Computed values

When the complex formed by calcium incorporated on the aluminum sublattice and zinc incorporated on the aluminum sublattice (CaAl–ZnAl) in wurtzite aluminum nitride (No. 186) (+1 charge state, S = 3/2, symmetry close to Cs) is calculated with DD-PBE0 on HSE06 geometries (remark: a state with opposed spins is lower; the ground state is unsure), the net spin on all the Al atoms is 0.00 electrons, the net spin on all the Ca atoms is 0.13 electrons, the net spin on all the N atoms is 2.84 electrons and the net spin on all the Zn atoms is 0.04 electrons.
When hafnium incorporated on the aluminum sublattice (HfAl) in θ-aluminum oxide (No. 12) (q = 0, S = 1/2, 6-fold coordinated Al site with a mean O–Al distance of 1.93 Å, approximate Cs symmetry) is calculated with hybrid DFT (HSE06), the net spin on all the Al atoms is 0.21 electrons, the net spin on all the Hf atoms is 0.43 electrons and the net spin on all the O atoms is 0.35 electrons.